Calculated properties

tetragonal TaRuCoAl (P4mm) by PET-OMAD-S (machine-learned potential) (remark: without LO-TO splitting) => highest zone-center phonon 379 cm-1
orthorhombic WMoO6 (Cmm2), ε_[001] = +1.5%, uniaxial by DFT (PBE) => volume 14.5 Å³/atom
NaBaZrBiO6 (F-43m), +1% biaxial strain in the (001) plane by vdW-DF-C09 => theoretical band gap 1.08 eV
delafossite CuGaO2 by DFT (PBEsol) => electron effective mass 0.47 m_e
TiSi2O6 (C222), +2.4% biaxial strain in the (100) plane by PET-MAD-S 1.6+D3(BJ) (machine-learned potential) => energy relative to the unstrained cell 8.347 meV/atom, mean in-plane stress, positive in tension 3.692 GPa
rhombohedral ScAlO3 (R-3c), under 20 GPa by r2SCAN meta-GGA => electron effective mass 2.22 m_e
tetragonal Pb9TiO11 (P4), biaxially strained by -1.5% in the (001) plane by PBE+D3(BJ) => hole mass (harmonic mean over directions) 1.669 m_e, energy relative to the unstrained cell 2.231 meV/atom, mean in-plane stress, positive in tension -1.434 GPa
FeCu3Co4Mn4Ni4 (I4mm), at 5 GPa by PET-OMat-S (machine-learned potential) => volume 11.3 Å³/atom